Computed values

Formula  Space group  Theory  Result
Sc3BSb  Pm-3m  r2SCAN meta-GGA  net magnetization 0.00 Bohr magnetons per atom
Ba2HfS4  I4/mmm, tetragonal  HSE06+D3  net magnetization 0.00 Bohr magnetons per atom
CeCoGe2  Cmcm, orthorhombic  r2SCAN meta-GGA  net magnetization 0.00 Bohr magnetons per atom
ordered Hf0.8Ti0.2N  R-3m, rhombohedral  the bands' velocities (r²SCAN, with PBEsol's spin-orbit correction)  ħω_p (r²SCAN) 7.37 eV
HgCrO4  Cmcm  a fit to the RPA's screening (on r²SCAN's bands)  inverse screening length 1.29 Å⁻¹
Ca3SiN3  R-3  r2SCAN meta-GGA  theoretical density 2.95 g/cm3; decomposition energy (negative if stable) 3 meV per atom; cohesion energy 4.87 eV per atom
B20 RuGe  -  r2SCAN meta-GGA  theoretical density 10.09 g/cm3; decomposition energy (negative if stable) 7 meV per atom; cohesion energy 5.35 eV per atom
Hf3BeN  Cmcm, orthorhombic  r2SCAN meta-GGA  calculated energy band gap 0.00 eV